DFT results

| Compound | Space group | Method | E_f [eV per atom] |
|---|---|---|---|
| orthorhombic Al2Cu4Rh4Nb5Ti | Fmm2 | DFT-r2SCAN | -0.30 |